[RPBE] Mn at the coincidence interface of Ru(0001) with β-Si3N4(0001), one solute atom per 1.58 nm², matched at 25:3 surface cells, rotated by 30°, Si3N4 strained by 2.6% and 2.6% (remark: not checked against measurements; an idealized interface, with no sites tried inside the Si3N4): lowest segregation energy, referenced to a substitutional site in bulk Ru (negative values favour segregation) = -0.54 eV
[PBEsol on HSE06 geometries] β-silicon nitride, Ta_i center, charge -2, spin 1/2, about C1 symmetry, nucleus: N with 3 Si at 1.73 to 1.74 Å, 3.4 Å from the atom with the most spin (remark: a lower, rearranged state exists): ¹⁴N Fermi contact hyperfine constant = 3.14 MHz, dipolar hyperfine coupling T of ¹⁴N (A∥ = A_iso + 2T) = 0.61 MHz, e²Qq/h (¹⁴N) = -2.22 MHz, Voronoi spin population of the atom = 0.025 electrons
[transition-state theory on rev-vdW-DF2//r²SCAN+rVV10] Ru(0001) with 1 ML of H in fcc hollow sites, reaction MoO2Cl2 → MoOCl2* + O*, 10 Pa gas pressure, 1.01 nm² cell (remark: this method missed its lab check on sticking probabilities; another reaction may be faster; the product can fall back, so it assumes a further step that takes 1 s): log10 of the net turnover frequency in s⁻¹ at 150 °C, neglecting competing reactions = -19.3, log10 of the net turnover frequency in s⁻¹ at 250 °C, neglecting competing reactions = -18.1, log10 of the net turnover frequency in s⁻¹ at 350 °C, neglecting competing reactions = -17.2, log10 of the net turnover frequency in s⁻¹ at 450 °C, neglecting competing reactions = -16.6
[r²SCAN-D4/SMD//B3LYP-D4] aqueous reaction HF + Si(OH)3(OSi(OH)(OSi(OH)3)2) → Si(OH)4 + Si(OH)3(OSiF(OH)(OSi(OH)3)), pure water as a continuum only, non-dissociated solutes at 1 mol/L (remark: checked against only a few measurements; the continuum hydrates HF too weakly): Gibbs free energy change for the reaction at 25 °C = -20.0 kJ/mol
[GGA-PBEsol] nickel monosilicide (Pnma), MnP structure with b < a < c, under uniaxial tensile stress in the [101] direction (remark: not well converged with the k-mesh, so an early peak may not be real): true tensile stress σ at ε = 1% = 1.66 GPa, true tensile stress σ at ε = 2.5% = 3.95 GPa, true tensile stress σ at ε = 3.1% = 4.89 GPa, true tensile stress σ at ε = 3.8% = 5.52 GPa
[scalar-relativistic CCSD(T)] an isolated pair of neutral Rh and Hf atoms, lowest electronic state found, head-on collision, by centre-of-mass energy (remark: not checked against measurements; lacks spin-orbit coupling, which matters here): apsis of the collision at 1 eV = 1.657 Å, apsis of the collision at 3 eV = 1.616 Å, apsis of the collision at 10 eV = 1.515 Å, apsis of the collision at 30 eV = 1.362 Å
[optB88-vdW//r²SCAN+rVV10] non-crystalline HfO2 with 6.7 surface OH groups per square nanometer, reaction [C4H9S]* + Hf(NMe2)4 → NMe2* + [C4H9S]Hf(NMe2)3 (Hf(NMe2)4 = tetrakis(dimethylamido)hafnium) at a full inhibitor layer of butanethiol (bound by BuSH + OH* → C4H9S* + H2O; 3.3 per nm²), 1.19 nm² supercell (remark: not checked against measurements; one patch of a glass that a learned potential made): reaction energy before product desorption, relative to the separated reactants = -0.53 eV, reaction energy including product desorption, relative to the separated reactants = 0.10 eV
[scalar-relativistic r²SCAN] isolated neutral Fe–Lu atom pair, lowest potential curve found, separated-atom asymptote set to zero (remark: not checked against measurements): V(r = 1.3 Å) = 21.87 eV, V(r = 1.4 Å) = 11.69 eV, V(r = 1.5 Å) = 5.859 eV, V(r = 1.6 Å) = 2.692 eV, V(r = 1.8 Å) = -0.626 eV, V(r = 2 Å) = -1.387 eV
[harmonic transition-state theory on rev-vdW-DF2] BF2* → BF* + F* on Ir(111) (remark: this method missed its lab check on barriers): log10 of the rate constant of the forward reaction in s⁻¹ at 200 °C = 2.3, log10 of the rate constant of the forward reaction in s⁻¹ at 300 °C = 4.0, log10 of the rate constant of the forward reaction in s⁻¹ at 400 °C = 5.3, log10(k_rev/s⁻¹) at 300 °C, per site at unit coverages = 10.1
[r²SCAN-D4//PBE0-D3(BJ)] gas-phase reaction Li(OiPr) → Li(OH) + propene (remark: not checked against measurements): Δ‡H at 298 K (one step) = 234.0 kJ/mol
[r²SCAN] cobalt disilicide (Fm-3m), unsupported (110) film with a thickness of 1.13 nm, made, slab of 6 atomic layers, ordered O adlayer (5 atoms/nm²) on the top surface: vertical distance of oxygen above the slab's uppermost atom = 1.07 Å, closest contact distance from adsorbed oxygen to any silicon atom = 1.69 Å
[ωB97X-D3(BJ)] gaseous Zn(N(CH3)2)Cl: electric dipole moment = 2.18 D
[HSE06 on r²SCAN geometries] P-4m2 phase of Si3Ge with carbon substituted for 6.25% of its germanium atoms (7.5×10²⁰ dopants per cm³), ordered alloy, periodic dopants in charge state q = 0, undoped lattice parameters from r2SCAN, w/o SOC (remark: not checked against measurements): host-band free-carrier count per dopant = 0.00, theoretical undoped host band gap = 0.907 eV, theoretical lowest unoccupied minus highest occupied band energy in the doped supercell over the k-point set = 0.940 eV
[r²SCAN] TaSi2 (P6222), Na migration by the vacancy mechanism, on Si's site, paired with a vacancy of Si (remark: this method missed its lab check): diffusion activation energy at constant vacancy concentration = 0.97 eV
[harmonic transition-state theory on rev-vdW-DF2] Ti(CH3)Cl2* → TiCl2* + CH3* on Si-terminated C54-TiSi2(111) (remark: this method missed its lab check on barriers; a pose that displaces a surface atom is lower): log10 of the rate constant of the forward reaction in s⁻¹ at 200 °C = 12.8, log10 of the rate constant of the forward reaction in s⁻¹ at 300 °C = 12.9, log10 of the rate constant of the forward reaction in s⁻¹ at 400 °C = 13.0
[r²SCAN] amorphous Ga-Zn oxide (Ga:Zn = 5:1), O atom (bonded to 3 Ga; 3.44 Å from the defect) at an O vacancy holding one H (charge -1; as H on metal; the missing O was bonded to 3 Ga; nearest metals Ga at 1.6 Å, Ga at 1.8 Å, Ga at 2.1 Å, Ga at 3.4 Å and Ga at 3.4 Å) (remark: not checked against measurements; a learned potential made the glass; metals trap two of the electrons, and in HSE06 such forms are almost never as stable as charge +1; without the cell's charged background, about 0.2 eV higher per unit of positive charge; with the core hole its sign may differ): initial-state O 1s core-level binding energy shift relative to the O average in the defect-free film = 0.30 eV, initial-state ΔBE(O 1s) vs. the same atom without the defect = -0.06 eV
[harmonic transition-state theory on RPBE//rev-vdW-DF2] loss of one F atom from adsorbed MoF6 to the Mo(110) surface, leaving MoF5* and F*, at a zinc precoverage of 14.3 atoms per nm², surface cell area 1.12 nm² (remark: DFT didn't follow the whole path; may be too fast, as any rise to the separated fragments isn't counted): log10 of the rate constant of the forward reaction in s⁻¹ at 200 °C = 0.2, log10 of the rate constant of the forward reaction in s⁻¹ at 300 °C = 2.2, log10 of the rate constant of the forward reaction in s⁻¹ at 400 °C = 3.7, common logarithm of the reaction probability per molecule striking the surface from the gas at 300 °C = -5.0
[r²SCAN+rVV10] glassy ZrSiO4, reaction Zr-O + H2O → Zr-OH + H-O of one molecule with one Zr-O bond, at one 2.02 Å bond picked for a low product, with the attacked Zr bonded to 6 O, and the leaving O to 3 Zr at angles of 92° and 159° to the bond, before the molecule comes (remark: a learned potential made the glass): atoms-in-molecules (AIM) charge on the Zr undergoing attack = 2.74 e, leaving O Bader charge = -1.25 e
[r²SCAN] amorphous indium gallium zinc oxide with an atomic ratio of In:Ga:Zn = 3:1:1, H atom (of a hydroxyl; nearest O at 0.972 and 2.21 Å; its O has Ga at 1.94 Å (which has 4 O), Zn at 2.06 Å (4 O)) at interstitial H (charge +1; as a hydroxyl; nearest metals Ga at 2.4 Å, Zn at 2.7 Å, Zn at 2.8 Å, Zn at 2.9 Å and Ga at 3.0 Å) (remark: such values missed their lab check, which had only other elements; a learned potential made the glass): quadrupolar coupling C_Q(²H) = 0.281 MHz, EFG asymmetry parameter η = 0.04
[HSE06 on r²SCAN geometries] amorphous indium gallium zinc oxide with an atomic ratio of In:Ga:Zn = 2:1:2, In atom (neighbours O at 2.07, 2.08, 2.14, 2.27 and 2.29 Å; nearest metal Ga at 3.00 Å; 5.42 Å from the defect) at an O vacancy (charge +1; the missing O was bonded to 2 In, 1 Ga and 1 Zn; nearest metals Ga at 1.8 Å, Zn at 1.9 Å, In at 2.7 Å, In at 2.8 Å and Zn at 3.3 Å) (remark: not checked against measurements; a learned potential made the glass; this method's Ga and In couplings were 30 to 70% too small in two measured radicals; the isotropic part lacks core polarization; this form is never the stable one in HSE06): ¹¹⁵In Fermi contact hyperfine coupling = 32.9 MHz, ¹¹⁵In hyperfine interaction along the principal axis of weakest coupling = 32.2 MHz, ¹¹⁵In A-tensor principal value (middle by absolute value) = 32.7 MHz, largest-magnitude principal value of the ¹¹⁵In hyperfine tensor = 33.8 MHz
[r²SCAN] HZO (P-1), Sb_Zr center, ordered alloy: d_min(Sb–O), q = +1 = 1.99 Å, Sb dopant offset from the lattice site at q = +1 = 0.08 Å, d_min(Sb–O), q = -1 = 2.06 Å, Sb dopant offset from the lattice site at q = -1 = 0.15 Å
[rev-vdW-DF2 on r²SCAN+rVV10 geometries] amorphous SiBCN network in which 8% of the atoms are hydrogen (simulation cell Si28B24N54C8H10), reaction B-N + HF → B-F + H-N of one molecule with one B-N bond, one bond chosen as representative, 1.43 Å long, coordination 3 N at the attacked B and 3 B at the leaving N, angles to the bond at that N 111° and 123° (remark: barely checked against measurements; the glass is a bond-switching model; this glass's gap and easiest reactions may be those of defects; probably about 0.2 eV too low, to judge by coupled cluster on molecules; the attacked bond doesn't fully break): TS energy (relative to the isolated molecule and bare glass) = 0.69 eV, ΔE‡ relative to the molecule's lowest minimum beside the bond = 1.49 eV
[scalar-relativistic r²SCAN] an isolated pair of neutral P and Ta atoms, lowest electronic state found, the interaction energy over the bare nuclei's repulsion (remark: not checked against measurements): ratio of the interatomic potential to the unscreened nuclear Coulomb repulsion at 0.6 Å = 0.0318, ratio of the interatomic potential to the unscreened nuclear Coulomb repulsion at 0.7 Å = 0.0218, ratio of the interatomic potential to the unscreened nuclear Coulomb repulsion at 0.8 Å = 0.0154
[HSE] monoclinic zirconium dioxide, Cl_O-O_i pair, most stable geometry for each charge state (remark: not checked against measurements): thermodynamic transition level ε(+1/-1) relative to the valence band maximum at a hydrostatic volumetric strain of -1.5% = 2.162 eV, thermodynamic transition level ε(+1/-1) relative to the valence band maximum at a hydrostatic volumetric strain of +1.5% = 2.149 eV, (+1/-1) charge transition level above the VBM at -2% biaxial strain in the (001) plane = 2.075 eV, (+1/-1) charge transition level above the VBM at +2% biaxial strain in the (001) plane = 2.249 eV, thermodynamic transition level ε(+1/-1) relative to the valence band maximum, uniaxial stress along [100] giving -1% strain = 2.157 eV, thermodynamic transition level ε(+1/-1) relative to the valence band maximum, uniaxial stress along [100] giving +1% strain = 2.130 eV